compound	case	functional	remark	result
3-atom Ir cluster on bare β-Si₃N₄(0001)	lowest form found, unreacted with the surface	r²SCAN+rVV10	this method missed its lab check; the surface is metastable, as it has a lower form	E_b/n relative to isolated adatoms (positive = attractive) 0.47 eV; adatom detachment energy (one atom, final state an isolated adatom) 0.67 eV; formation energy per atom relative to the bulk metal 1.10 eV; cohesive energy per atom of the adsorbed cluster, including its bonding to the surface, vs. free atoms (positive = bound) 6.48 eV
S on the Ni site at the (011) twin boundary in MnP-type NiSi	substituting on the most open Ni site, one solute atom per 0.66 nm²	r2SCAN	not checked against measurements	segregation energy relative to a substitutional site in bulk NiSi (negative = favorable segregation) -0.23 eV